r2SCAN+rVV10//rev-vdW-DF2 predicts that the dissociation of adsorbed MoOCl4 into adsorbed MoOCl3 and Cl on Mo(110) (remark: the same calculation in rev-vdW-DF2 missed its lab check; the saddle has no imaginary mode on a rigid slab; it probably has a faster way to split; the saddle is mainly another motion than the bond's breaking) has an activation barrier from the adsorbed reactant of 0.00 eV and an energy of the transition state relative to the gas-phase reactant of -6.80 eV. CCSD(T)//ωB97X-D3(BJ) gives dissociative electron attachment to gas-phase CF3Br yielding CF2Br⁻ + F (remark: not checked against measurements) a thermochemical threshold energy at 0 K of 2.90 eV. scalar-relativistic r2SCAN gives the isolated neutral Rh–Xe diatomic system (lowest electronic state found, the interaction energy over the bare nuclei's repulsion) (remark: not checked against measurements) a screening function (2.4 Å apart) of -6.64e-07 and a screening function (2.6 Å apart) of -5.62e-06. r2SCAN+rVV10 predicts that calcium- and hafnium-codoped wurtzite GaN, with 12.5% and 12.5% of cation sites occupied, respectively (stress-free, one quasi-random Ga36Ca6Hf6N48 cell, single domain) (remark: not checked against measurements) has a piezoelectric constant e33 of 1.37 C/m², a piezoelectric constant e31 of -0.48 C/m², a piezoelectric constant e15 of -0.28 C/m² and a piezoelectric constant e31,f of a clamped film of -1.09 C/m².